Computed values

crystal & space group & case & method & result \\
\hline
TiSn3S4Se4 & Cm & +3% uniaxial strain along [100] & PBEsol & strain energy per atom 3.278 meV/atom; uniaxial stress (tension positive) 1.530 GPa \\
CdS2TeZn2 & Imm2, No. 44 & - & MACE-MPA-0 (machine-learned potential) & atomic volume 24.9 Å³/atom \\
indium scandium nitride (InScN2) & P3m1, No. 156 & constrained to the InAlN2 lattice & PBEsol & average nearest-neighbor distance ⟨d_NN⟩ 2.017 Å; average Sc-site bond length (4 nearest neighbors) 2.004 Å \\
AgO & P42/mmc & -1.6% biaxial strain in the (001) plane & PBEsol & electronic DOS in a window of about ±0.2 eV centered on the Fermi energy 0.461 states/eV per atom; Fermi velocity averaged over the Fermi surface 3.477 10⁵ m/s; strain energy per atom 2.668 meV/atom; mean in-plane stress (negative in compression) -1.641 GPa \\